First-principles data

Formula & Symmetry & Theory & Result \\
\hline
ordered Mg₁.₅Zn₀.₅Pt & Cmmm & r²SCAN & Fermi-level DOS including spin-orbit effects 0.31 per eV per atom; spin-orbit-corrected cohesive energy E_coh 3.43 eV atom⁻¹ \\
IrRuZr₆ & I4/mmm & r²SCAN & Fermi-level DOS including spin-orbit effects 0.80 per eV per atom; spin-orbit-corrected cohesive energy E_coh 6.14 eV atom⁻¹ \\
CaLaPt2In4 & Amm2 & r²SCAN & Fermi-level DOS including spin-orbit effects 0.49 per eV per atom \\
ordered MgAuSb₀.₅As₀.₅ & Pm & r²SCAN & Fermi-level DOS including spin-orbit effects 0.11 per eV per atom \\
SnAuTe₃ & P1̄ & r2SCAN+rVV10 & Fermi-level DOS including spin-orbit effects 0.22 per eV per atom \\
TiTa4Fe5 & P4/mmm & r²SCAN & Fermi-level DOS including spin-orbit effects 0.60 per eV per atom; spin-orbit-corrected cohesive energy E_coh 5.86 eV atom⁻¹ \\
CuZr₅Sb₃ & P6₃/mcm & r²SCAN & Fermi-level DOS including spin-orbit effects 0.48 per eV per atom \\
PbPd₂Lu₂ & P4/mbm & r²SCAN & Fermi-level DOS including spin-orbit effects 0.52 per eV per atom \\
Sr2Cu2Sn & C2/c & r²SCAN & Fermi-level DOS including spin-orbit effects 0.18 per eV per atom \\
PdZr₂Sb₃ & P4̄m2 & r²SCAN & Fermi-level DOS including spin-orbit effects 0.43 per eV per atom \\
IrRh₂Nb₃ & P4/mmm & r²SCAN & Fermi-level DOS including spin-orbit effects 0.80 per eV per atom; spin-orbit-corrected cohesive energy E_coh 6.49 eV atom⁻¹ \\
IrLa₆Te₅ & C2/m & r2SCAN+rVV10 & Fermi-level DOS including spin-orbit effects 0.59 per eV per atom \\